DFT results

DFT (PBE) gives tetragonal InCuO (P4̄2m) a formation energy of -0.37 eV/atom.
r2SCAN meta-GGA predicts that monoclinic SbSeS (C2/m) (remark: doubtful: it includes the strain energy of another functional's geometry) has a formation energy of -0.21 eV/atom.
PET-OMat-S (machine-learned potential) gives CsPbCl3 (Amm2) a formation energy of -1.71 eV/atom.
PBE+D3(BJ) gives trigonal MoVS₂Te₂ (P3m1) a formation energy of -0.60 eV/atom.
DFT-LDA predicts that monoclinic GaAl₃N₂P₂ (Pm) (remark: doubtful: it includes the strain energy of another functional's geometry) has a formation energy of -0.83 eV/atom.
DFT (PBE) gives orthorhombic BaSiO₃ (Amm2) a formation energy of -2.63 eV/atom. When BaSiO3 (P212121) is measured, the formation enthalpy is -1623.6 kJ/mol (298 K).
PET-OMat-S (machine-learned potential) gives trigonal GeSn₂ (P3̄m1) a formation energy of 0.04 eV/atom.
MACE-MPA-0 (machine-learned potential) predicts that rhombohedral ordered Sn₁.₅Ge₁.₅P₄ (R3̄m) has a formation energy of 0.20 eV/atom.
r2SCAN meta-GGA gives monoclinic LaYTaNbO₈ (P2) a formation energy of -3.53 eV/atom.
PBEsol+D3(BJ) predicts that rhombohedral ordered InP₀.₆As₀.₄ (R3m) has a formation energy of -0.14 eV/atom.
DFT (PBE) predicts that DyMnIn (Pnma) has a formation energy of -0.14 eV/atom.
MACE-MPA-0 (machine-learned potential) predicts that SnGeSe4 (P-3m1) (remark: doubtful: it includes the strain energy of another functional's geometry) has a formation energy of -0.21 eV/atom.
MACE-MPA-0+D3(BJ) (machine-learned potential) predicts that orthorhombic AgLiS (Cmcm) has a formation energy of -0.69 eV/atom.
DFT (PBE) gives tetragonal Pb₂HfTiO₆ (I4mm) a formation energy of -2.39 eV/atom.
DFT (PBE) predicts that rhombohedral Zn₇S₆Se (R3m) has a formation energy of -0.78 eV/atom.
DFT (PBEsol) predicts that orthorhombic TiMoN₂ (Pmm2) has a formation energy of -1.30 eV/atom.